Q: What does MS2 give for γ-titanium monohydride in P42/mmc (under an applied pressure of 2.5 GPa)?
A: The mean density of states in a window of roughly ±0.2 eV centred on E_F is 0.478 states/eV per atom and the average Fermi velocity is 2.843 10⁵ m/s.